| Formula | Space group | Case | Functional | Remark | Magnetic moment [μ_B/atom] |
|---|---|---|---|---|---|
| NbCo₂Te₃ | P2₁/m | free-standing 2D crystal, 2-layer-thick film | LDA | - | 0.3 |
| MnAu₅Cu₆(001) surface | Immm | 5.9-Å-thick slab | r²SCAN | - | 0.4 |
| YFe4Si2 | P42/mnm | - | PBEsol | - | 0.5 |
| Fe₅Pt₄Pd | P4/mmm | - | r²SCAN | - | 1.8 |
| RhCo₃Ni₂ | Pm | - | r²SCAN+rVV10 | - | 1.3 |
| Pt5PdNi6 | Immm | - | r²SCAN | - | 0.6 |
| RbCrSe2 | R-3m | (11-20) surface, 3.8 Å film | r²SCAN+rVV10 | - | 0.8 |
| PtCoGe(112̄0) surface | P3m1 | 6.1-Å-thick slab | r²SCAN | - | 0.6 |
| Ni₄Au | C2/m | - | LDA | - | 0.5 |
| Fe₂P₂O₇(010) surface | C2/m | 11.9-Å-thick slab | r²SCAN | - | 0.7 |
| BaYb₂NiO₅(100) surface | Immm | 7.4-Å-thick slab | PBEsol | doubtful: the cells may be in different spin or electronic states, so their differences needn't come from the stated change; 4f moments left out | 0.1 |
| CoNi₂Zn(101̄0) surface | R3̄m | 5.8-Å-thick slab | HSE06 | - | 0.9 |